Calculated properties

formula	method	remark	vacancy-mediated migration barrier of substitutional La on Rh sites along [1-10], as an La–vacancy pair [eV]	vacancy-mediated migration barrier of substitutional La on Rh sites along [33-2], as an La–vacancy pair [eV]
La diffusion along the Σ11 (113)[1-10] symmetric tilt grain boundary in fcc Rh	r²SCAN	this method missed its lab check	3.14	3.55